crystal & space group & functional & energy of formation [eV per atom] \\
\hline
InAsS & P2$_{1}$/m, #11 & r²SCAN+rVV10 & -0.46 \\
PaCuC$_{2}$ & P4/nmm, #129 & r2SCAN meta-GGA & -0.19 \\
TiPdSn & P$\bar{4}$m2, #115 & DFT (PBEsol) & -0.58 \\
IrSi$_{2}$ & Fm$\bar{3}$m, #225 & r2SCAN meta-GGA & -0.53 \\
GeSeS & P2$_{1}$/c, #14 & r2SCAN meta-GGA & -0.36 \\
C12H11BNF3 & P1 & r²SCAN+rVV10 & -0.19 \\
Cu$_{9}$Cd$_{3}$GeSb$_{3}$S$_{13}$ & R3, #146 & HSE06 hybrid DFT & -0.42 \\
LiCu$_{2}$Zn$_{2}$Al$_{7}$ & P4/mmm, #123 & r2SCAN meta-GGA & -0.08 \\